| formula | space group | theory | calculated E<sub>g</sub> (direct) [eV] | calculated band gap with SOC [eV] | calculated density [g/cc] | energy relative to the most stable decomposition products [meV per atom] |
|---|---|---|---|---|---|---|
| BaScHfSbSe<sub>6</sub> | Pc | HSEsol | 1.79 | 1.61 | 5.98 | 81 |